rev-vdW-DF2 run on adsorbed O2 on Ru(0001) (cyclopentadienyl precoverage 1.9 nm⁻²), 1.59 nm² cell (remark: an adsorbed state may be short-lived) finished: shortest bond from adsorbate O to surface Ru = 1.97 Å, O-O bond length within the adsorbate = 1.45 Å